DFT results

[r²SCAN+rVV10 with HSE06 band edges] P42/nmc ZrO2(100) on I41/amd TiO2(112): ΔE_v (ZrO2 relative to TiO2) = 0.441 eV, ΔE_c (ZrO2 relative to TiO2) = 2.54 eV
[r²SCAN+rVV10 with HSE06 band edges] Fm-3m CdO(100) on P212121 BaGeO3(001): ΔE_v (CdO relative to BaGeO3) = 2.08 eV, ΔE_c (CdO relative to BaGeO3) = -2.54 eV
[r²SCAN+rVV10 with HSE06 band edges] P3121 BeF2(10-10) on P41212 SiO2(100): ΔE_v (BeF2 relative to SiO2) = -2.00 eV, ΔE_c (BeF2 relative to SiO2) = 1.51 eV
[r²SCAN+rVV10 with HSE06 band edges] Ca4Sb2O(001) [I4/mmm]/SrSi6N8(100) [Imm2] heterojunction: ΔE_v (Ca4Sb2O relative to SrSi6N8) = 2.43 eV, ΔE_c (Ca4Sb2O relative to SrSi6N8) = -0.644 eV
[r²SCAN+rVV10 with HSE06 band edges] Pnma LaGaO3(110) on P63/mmc WSe2(0001): ΔE_v (LaGaO3 relative to WSe2) = -2.04 eV, ΔE_c (LaGaO3 relative to WSe2) = 2.05 eV
[r²SCAN+rVV10 with HSE06 band edges] GaAs(110) [F-43m]/Ge(110) [Fd-3m] heterojunction: ΔE_v (GaAs relative to Ge) = -0.578 eV, ΔE_c (GaAs relative to Ge) = 0.0572 eV [measured: the interface of GaAs with Ge: valence band offset = 0.52 eV (Ge's edge is the higher), conduction band offset = 0.15 eV (in size, single crystal, approximate, non-degenerate Ge on non-degenerate GaAs, from heterojunction electrical characteristics)]
[r²SCAN+rVV10 with HSE06 band edges] NaF(100) [Fm-3m]/Al4SiC4(10-10) [P6_3mc] heterojunction: ΔE_v (NaF relative to Al4SiC4) = -6.51 eV, ΔE_c (NaF relative to Al4SiC4) = 0.392 eV
[r²SCAN+rVV10 with HSE06 band edges] Bi2Se3(0001) [R-3m]/MgB7(001) [Imma] heterojunction: ΔE_v (Bi2Se3 relative to MgB7) = 0.224 eV, ΔE_c (Bi2Se3 relative to MgB7) = -1.71 eV
[r²SCAN+rVV10 with HSE06 band edges] CaF2(111) [Fm-3m]/ZrSiO4(100) [I4_1/amd] heterojunction: ΔE_v (CaF2 relative to ZrSiO4) = -1.35 eV, ΔE_c (CaF2 relative to ZrSiO4) = 1.65 eV
[r²SCAN+rVV10 with HSE06 band edges] SiO2(001) [P4_12_12]/SnO2(100) [P4_2/mnm] heterojunction: ΔE_v (SiO2 relative to SnO2) = 0.0324 eV, ΔE_c (SiO2 relative to SnO2) = 4.74 eV
[r²SCAN+rVV10 with HSE06 band edges] LiF(100) [Fm-3m]/K2PtS2(011) [Immm] heterojunction: ΔE_v (LiF relative to K2PtS2) = -5.41 eV, ΔE_c (LiF relative to K2PtS2) = 4.03 eV
[r²SCAN+rVV10 with HSE06 band edges] CaS(100) [Fm-3m]/ScF3(100) [Pm-3m] heterojunction: ΔE_v (CaS relative to ScF3) = 4.51 eV, ΔE_c (CaS relative to ScF3) = -0.886 eV